Computed values

[rev-vdW-DF2] Rh(cod) adsorbed on Rh(111), cod: 1,5-cyclooctadiene: shortest rhodium-rhodium bond from adsorbate to surface = 2.56 Å, longest Rh–C bond in the adsorbed species = 2.18 Å, maximum C–C bond distance in the adsorbate = 1.54 Å